DFT results

formula & symmetry & system & functional & theoretical minimum direct band gap [eV] \\
\hline
AlBF4 & I-42m & on the lattice of GaBF4 & PBEsol & 3.593 \\
GeRhV & F-43m, no. 216 & on the lattice of VCoGe & CAM-B3LYP & 4.478 \\